First-principles data

At the PBEsol ΔSCF on r2SCAN+rVV10 geometries level, a C atom (in C4H10N; bonded to 3 H and C; one of 2 alike) of the adsorbed product of the step SiH2(NEt2)2 → SiH2(NEt2)* + NEt2* on clean TiN(100) slab (coverage 0.86 per nm²) (remark: its lab check passed, but had no case like this; the program warned about the relaxation's electronic state; the product may have lower forms; the hole is probably overscreened in this small cell) shows a core-level C 1s binding energy (from the Fermi level, calibrated to one measured line) of 285.67 eV.